Formula; System; Functional; Remark; Infrared intensity (per cell, field normal to the surface) [km/mol]
OH-terminated α-cristobalite SiO2(101) with 4.9 single Si-OH groups per nm²; "band of the Hf-O stretch of OH bonded to Hf (the highest in wavenumber of 3 such; one mode per cell) at the reacting site after the step O-Hf(C5H5)(OH)2* + H2O → O-Hf(OH)3* + CpH (earlier: HfCp(NMe2)3 binds at O-H and loses NMe2 as HNMe2, then H2O replaces the grafted group's NMe2 with OH, releasing HNMe2 (twice)), lateral cell size 1.6 nm²"; rev-vdW-DF2; "not checked against measurements; the product may have lower forms; less sure, as it couples to atoms that were held"; 13
otherwise H-covered Si(110); band of the Si-H stretch of SiH2 bonded to C and Ge (2 modes per cell) at the reacting site after the step SiH3CH3(g) → SiH2CH3* + H* (at two bonded surface atoms (bare Ge and bare Ge)), 1.3 nm² cell; r²SCAN+rVV10; "not checked against measurements; the product may have lower forms"; 4.3
OH-terminated amorphous InGaZnO4 (6.9 OH nm⁻²); band of the Ga-O stretch of OH bonded to Ga and Ti (one mode per cell) at the reacting site after the step O-H* + TiCl4 → O-TiCl3* + HCl, lateral cell size 1.2 nm²; rev-vdW-DF2; "not checked against measurements; one small patch, and a learned potential made the glass; the product may have lower forms"; 7.8